DFT results

We ran PBEsol+SOC on tetragonal Hf2Ir2Co2InSn [P-4m2] and found that its average DOS within approximately ±0.2 eV of the Fermi level is 0.416 states/eV per atom, its largest local spin magnetic moment μ_spin is 1.237 Bohr magnetons and its maximum absolute local orbital moment is 0.047 Bohr magnetons.
We ran hybrid DFT (HSE06) on tetragonal Y2ZnAl [P4/mmm] and found that its average DOS within approximately ±0.2 eV of the Fermi level is 0.363 states/eV per atom and its mean Fermi speed is 5.473 10⁵ m/s.
We ran GFN1-xTB (tight binding) on cubic Ge7C [P-43m] (-0.8% (111) biaxial strain) and found that its average DOS within approximately ±0.2 eV of the Fermi level is 0.092 states/eV per atom, its E_strain is 1.282 meV/atom and its average in-plane stress (tensile positive) is -1.222 GPa.
We ran SCAN on MnFeCo3Ni3 [P4mm] and found that its average DOS within approximately ±0.2 eV of the Fermi level is 0.641 states/eV per atom, its degree of spin polarisation around E_F is -53.39 % and its largest local spin magnetic moment μ_spin is 3.360 Bohr magnetons.
We ran DFT (LDA) on tetragonal PdCu2Al [P4/mmm] and found that its average DOS within approximately ±0.2 eV of the Fermi level is 0.415 states/eV per atom and its mean Fermi speed is 6.499 10⁵ m/s.
When CaNiGe2 [Cmcm] is calculated with DFT-PBEsol, the average DOS within approximately ±0.2 eV of the Fermi level is 0.441 states/eV per atom, the G_VRH is 40.22 GPa, the Hill Young's modulus E_H is 104.3 GPa, the Hill-averaged Poisson ratio is 0.297, the isotropic aggregate V_P is 4.960 km s⁻¹ and the transverse sound velocity v_t of the polycrystalline aggregate is 2.666 km s⁻¹.
We ran DFT (LDA) on rhombohedral MnCr2SiSe6 [R3] (-2% (0001) biaxial strain) and found that its average DOS within approximately ±0.2 eV of the Fermi level is 0.394 states/eV per atom, its degree of spin polarisation around E_F is 27.92 % and its largest local spin magnetic moment μ_spin is 4.132 Bohr magnetons.
We ran r²SCAN+SOC on tetragonal Ba2FeTaO6 [P4/mmm] (+1.6% (001) biaxial strain) (remark: not the ground state) and found that its average DOS within approximately ±0.2 eV of the Fermi level is 0.129 states/eV per atom, its largest local spin magnetic moment μ_spin is 4.068 Bohr magnetons and its maximum absolute local orbital moment is 0.027 Bohr magnetons.
We ran LDA (VWN) on tetragonal CoAg2 [I4/mmm] and found that its average DOS within approximately ±0.2 eV of the Fermi level is 1.146 states/eV per atom, its mean Fermi speed is 2.824 10⁵ m/s, its degree of spin polarisation around E_F is -75.52 % and its largest local spin magnetic moment μ_spin is 1.685 Bohr magnetons.
We ran hybrid DFT (HSE06) on monoclinic NiCu6 [C2/m] (-0.75% [010] uniaxial strain) and found that its average DOS within approximately ±0.2 eV of the Fermi level is 0.286 states/eV per atom, its E_strain is 0.208 meV/atom and its σ (uniaxial, tension positive) is -0.766 GPa.
When Ti3Nb2C4 [C2/m] (-2.4% biaxial strain in the (010) plane) is calculated with DFT (r2SCAN), the average DOS within approximately ±0.2 eV of the Fermi level is 0.328 states/eV per atom, the E_strain is 23.32 meV/atom and the average in-plane stress (tensile positive) is -13.66 GPa.
When hexagonal Nb4ZnAlC2 [P-6m2] is calculated with DFT (r2SCAN), the average DOS within approximately ±0.2 eV of the Fermi level is 0.454 states/eV per atom.